hcp thulium | rVV10 (remark: 4f moments left out) | Tm spin moment 0.00 Bohr magnetons; vs observed: ordered moment 7 μB (hexagonal, for Tm, neutron diffraction)